DFT results

When O vacancy in low-density a-InGaZnO4 (density 5.24 g/cm³) (O-Ga2Zn1 sites, averaged) is calculated with DFT-r2SCAN (remark: a learned potential made the glass; not checked against measurements), the energy relative to the average O site, charge +2 is 0.32 eV.